According to r2SCAN+rVV10 with HSE06 band edges, oxygen on the tellurium site in NiAs-type magnesium telluride (growth conditions giving the lowest defect formation energy) has a formation energy with the Fermi level at midgap of 2.17 eV. According to r2SCAN with HSE06 band edges, calcium on the vanadium site in Ca2VO4Cl [Pbcm] (growth conditions giving the lowest defect formation energy) has a formation energy with the Fermi level at midgap of 5.49 eV. According to r2SCAN+rVV10 with HSE06 band edges, a selenium vacancy in SrBiSe2F [P4/nmm] (growth environment most conducive to this defect, lattice site 2c (0.25, 0.25, 0.81)) (remark: further charges may be stable; By its imaginary polar vibration the perfect crystal would distort at 0 K, and these numbers are for the undistorted form) has a formation energy with the Fermi level at midgap of 0.18 eV. According to r2SCAN+rVV10 with HSE06 band edges, magnesium on the thulium site in Na3Tm2InSe6 [C2/m] (growth conditions giving the lowest defect formation energy) (remark: further charges may be stable) has a formation energy with the Fermi level at midgap of -0.17 eV.